Compound  Symmetry  System  Method  Defect formation energy [eV]
GeSiN2O  Pmm2, no. 25  neutral germanium monovacancy (V_Ge), pure-element reservoirs, 40-atom supercell  MACE-MPA-0 (machine-learned potential)  8.8
Zn7S6Te  R3m  neutral Te-on-Zn antisite (site 2 of 7), 42-atom cell, from the pure elements  PET-OMat-S+D3(BJ) (machine-learned potential)  3.7